DFT results

formula & system & functional & remark & result \\
\hline
Cu2O(100) with 5.6 bridging OH per nm² (a model of copper's native oxide), carrying the product of MoCp2H2 → MoH(C5H5)2* + H* & reaction MoH(C5H5)2* + H2 → MoH2(C5H5)* + CpH, 1.43 nm² cell, gas at 10 Pa & transition-state theory on rev-vdW-DF2//r2SCAN+rVV10 & not checked against measurements & Arrhenius activation energy of the reaction from the adsorbed state at 250 °C 1.94 eV; log10 of the first-order rate constant for reaction of the adsorbed species, in s⁻¹, at 250 °C -8.5; log k_b (base 10, backward reaction, s⁻¹) at 250 °C 1.2; Arrhenius activation energy for desorption of the gaseous product at 250 °C 0.92 eV; decadic logarithm of the rate constant for release of the gaseous product from the surface in s⁻¹ at 250 °C 9.4; log10 of the probability of reaction per gas-surface collision at 250 °C -20.9 \\
clean W(110) & reaction C2F3O* + H2O → C2HF3O + OH* at a full inhibitor layer of CF3COOH (bound by CF3COOH → C2OF3* + O* + ½ H2; 3.4 per nm²), 1.48 nm² supercell, gas pressure 10 Pa & transition-state theory on optB88-vdW//r2SCAN+rVV10 & r2SCAN+rVV10 missed its lab check on layers' densities and losses & Arrhenius activation energy of the reaction from the adsorbed state at 250 °C 0.73 eV; log10 of the first-order rate constant for reaction of the adsorbed species, in s⁻¹, at 250 °C 4.4; log k_b (base 10, backward reaction, s⁻¹) at 250 °C 8.3; Arrhenius activation energy for desorption of the gaseous product at 250 °C 1.14 eV; decadic logarithm of the rate constant for release of the gaseous product from the surface in s⁻¹ at 250 °C 8.9; log10 of the probability of reaction per gas-surface collision at 250 °C -4.9 \\
Si(100)-(2×1), with one OH and one H on each dimer, and every OH on the same side of the row & RuO4 adsorbed, 1.18 nm² cell & r2SCAN+rVV10 & not checked against measurements; a lower, reacted state exists; an electron probably moves on adsorption & E_ads of the molecule (negative = bound) -0.88 eV \\
a-HfO2 (6.7 OH/nm²) & H2O adsorbed on a full inhibitor layer of methanethiol (bound by MeSH + OH* → CH3S* + H2O; 3.3 per nm²), simulation cell cross-section 1.19 nm² & HSE06-D3(BJ)//r2SCAN+rVV10 & r2SCAN+rVV10 missed its lab check on layers' densities and losses; one patch of a glass that a learned potential made & E_ads of the molecule (negative = bound) -0.50 eV \\
a-Si3N4 with 4.3 NH2/nm² and 4.3 NH/nm² & reaction N-H* + Ir(acac)3 → N-Ir(acac)2* + Hacac (Ir(acac)3 = tris(acetylacetonato)iridium), 2.33 nm² supercell, gas pressure 10 Pa & transition-state theory on ωB97M-V//r2SCAN+rVV10 & r2SCAN+rVV10 missed its lab check on sticking probabilities; its edge-sharing tetrahedra may be unusually reactive; one patch of a glass that a learned potential made; the slab has a lower form & log10(r_net / s⁻¹) per site at 150 °C, competing reactions neglected -10.9; log10(r_net / s⁻¹) per site at 250 °C, competing reactions neglected -9.5; log10(r_net / s⁻¹) per site at 350 °C, competing reactions neglected -8.5; log10(r_net / s⁻¹) per site at 450 °C, competing reactions neglected -7.7 \\
bare cubic TaN(100), distorted & MoO2Br2 adsorbed, 1.54 nm² cell & transition-state theory on r2SCAN+rVV10 & not checked against measurements; the ideal slab's distortion is peculiar to this cell & Arrhenius parameter E_a of molecular desorption at 250 °C 6.65 eV; log10 of the attempt frequency for molecular desorption in s⁻¹ at 250 °C 19.5; log10(k_des/s⁻¹) for molecular desorption at 150 °C -59.8; log10(k_des/s⁻¹) for molecular desorption at 250 °C -44.6; log10(k_des/s⁻¹) for molecular desorption at 350 °C -34.3; log10(k_des/s⁻¹) for molecular desorption at 450 °C -26.9 \\
clean Ru(0001) & reaction Hf(NMe2)4 → C8H23HfN4* + H* (by C-H scission; Hf(NMe2)4 = tetrakis(dimethylamido)hafnium) at a full inhibitor layer of benzenethiol (bound by PhSH → C6H5S* + ½ H2; 1.9 per nm²), simulation cell cross-section 1.57 nm² & r2SCAN+rVV10 & not checked against measurements; the inhibitors move aside, over an unknown barrier & transition-state level, with the zero of energy at the separated reactants -0.14 eV; energy barrier with respect to the adsorbed state 0.76 eV; inhibitor-induced shift in transition-state energy (inhibited minus uninhibited surface, each at its best site) 3.43 eV; final-state energy with products adsorbed, relative to reactants at infinite separation -0.44 eV \\
clean Cu(111) & reaction [C4H10O3P]* + Ru(tmm)(CO)3 → [C4H10O3P]Ru(tmm)(CO)2* + CO (Ru(tmm)(CO)3 = tricarbonyl(trimethylenemethane)ruthenium) at a full inhibitor layer of butylphosphonic acid (bound by BuPO3H2 → PC4H10O3* + ½ H2; 5.4 per nm²), 1.48 nm² supercell, gas pressure 10 Pa & transition-state theory on r2SCAN+rVV10 & not checked against measurements; from a constrained structure, not a true saddle; with estimated vibrations & log10(A / s⁻¹) for the reaction from the adsorbed state at 250 °C 12.6; log10 of the first-order rate constant for reaction of the adsorbed species, in s⁻¹, at 250 °C -42.4 \\
methyl-functionalized amorphous SiO2 (model of SiOCH) with 2.8 Si-CH3/nm² and 1.4 OH/nm² & reaction CCTBA → Co2(CO)5(C6H10)* + CO (CCTBA = dicobalt hexacarbonyl tert-butylacetylene), simulation cell cross-section 1.45 nm² & r2SCAN+rVV10 & this method missed its lab check on barriers; from a constrained structure, not a true saddle; one patch of a glass that a learned potential made; the slab may have a lower form & energy barrier with respect to the adsorbed state 1.60 eV; transition-state level, with the zero of energy at the separated reactants 0.84 eV \\
wurtzite CoO(0001) with 5.7 bridging OH per nm² (a model of cobalt's native oxide) & inhibitor layer of bis(dimethylamino)dimethylsilane (bound by SiMe2(NMe2)2 + H* → SiC4H12N* + C2H7N), 1.40 nm² cell, 0.7 molecules per nm² & r2SCAN+rVV10 & this form may be reached only by further steps & average Si-O bond length to the surface 1.63 Å; average Bader partial charge of the largest surface-bound fragment of a molecule 0.84 e; change in the cell's dipole moment from the uninhibited surface (positive if its positive end points outward) 0.23 e Å \\
a-Al2O3 (7.2 OH/nm²) & reaction O-H* + Hf(NMe2)4 → O-Hf(NMe2)3* + HNMe2 (Hf(NMe2)4 = tetrakis(dimethylamido)hafnium) at a full inhibitor layer of bis(dimethylamino)dimethylsilane (bound by SiMe2(NMe2)2 + H* → SiC4H12N* + C2H7N; 1.8 per nm²), simulation cell cross-section 1.11 nm² & r2SCAN+rVV10 & not checked against measurements; one patch of a glass that a learned potential made; the slab has a lower form; the top may be a constrained point on the way into the layer & transition-state level, with the zero of energy at the separated reactants -0.27 eV \\
clean (100)-oriented TiN surface & reaction [C2H5S]* + Ru(tmm)(CO)3 → [C2H5S]Ru(tmm)(CO)2* + CO (Ru(tmm)(CO)3 = tricarbonyl(trimethylenemethane)ruthenium) at a full inhibitor layer of diethyl sulfide (bound by Et2S → C2H5S* + C2H5*; 2.2 per nm²), less one molecule per cell,, simulation cell cross-section 1.78 nm² & rev-vdW-DF2//r2SCAN+rVV10 & not checked against measurements; a spectator ligand has slipped on or left its metal; an unconfirmed saddle; the top may be a constrained point on the way into the layer & transition-state level, with the zero of energy at the separated reactants 0.67 eV; energy barrier with respect to the adsorbed state 1.56 eV \\
OH/H2O-terminated GaN(0001), with OH on 3/4 and H2O on 1/4 of the topmost Ga atoms & reaction Ru(tmm)(CO)3 → Ru(tmm)(CO)2* + CO (Ru(tmm)(CO)3 = tricarbonyl(trimethylenemethane)ruthenium), simulation cell cross-section 1.05 nm² & HSE06-D3(BJ)//r2SCAN+rVV10 & r2SCAN+rVV10 missed its lab check on barriers; the polar slab has an unscreened field; the slab has a lower form & energy barrier with respect to the adsorbed state 1.72 eV; transition-state level, with the zero of energy at the separated reactants 1.18 eV \\
clean Pt(111) & reaction Hf(NMe2)4 → Hf(NMe2)3* + NMe2* (Hf(NMe2)4 = tetrakis(dimethylamido)hafnium) at a full inhibitor layer of butylphosphonic acid (bound by BuPO3H2 → PC4H10O3* + ½ H2; 4.8 per nm²), simulation cell cross-section 1.67 nm² & r2SCAN+rVV10 & not checked against measurements; a surface atom is drawn up, over an unknown barrier; from a constrained structure, not a true saddle; the inhibitors move aside, over an unknown barrier & transition-state level, with the zero of energy at the separated reactants 2.58 eV; energy barrier with respect to the adsorbed state 3.77 eV; inhibitor-induced shift in transition-state energy (inhibited minus uninhibited surface, each at its best site) 5.96 eV \\
4H-SiC(0001):H (one Si–H bond per topmost Si) & reaction Si-H* + Hf(OtBu)4 → Si-Hf(OtBu)3* + tBuOH (Hf(OtBu)4 = tetrakis(tert-butoxo)hafnium), 1.56 nm² supercell, gas pressure 10 Pa & transition-state theory on r2SCAN+rVV10 & this method missed its lab check on sticking probabilities; from a constrained structure, not a true saddle; on the hexagonally stacked one of this polytype's two terraces; with estimated vibrations & Arrhenius activation energy of the reaction from the adsorbed state at 250 °C 2.28 eV; log10(A / s⁻¹) for the reaction from the adsorbed state at 250 °C 8.7; log10 of the first-order rate constant for reaction of the adsorbed species, in s⁻¹, at 250 °C -13.2; log10 of the probability of reaction per gas-surface collision at 250 °C -26.4 \\
hydroxylated monoclinic ZrO2(-111), with 4.5 bridging OH per nm², carrying the product of O-H* + MoO2(acac)2 → O-MoO2(acac)* + Hacac & H2 adsorbed, 1.33 nm² supercell, gas pressure 10 Pa & transition-state theory on HSE06-D3(BJ)//r2SCAN+rVV10 & not checked against measurements & log10 of the equilibrium fractional coverage by the intact molecule at 250 °C, ignoring reactions -7.6 \\